Within DFT-HSE06, Ti4In in Immm is found to have a N(E) within ~0.2 eV of E_F of 0.599 states/eV per atom.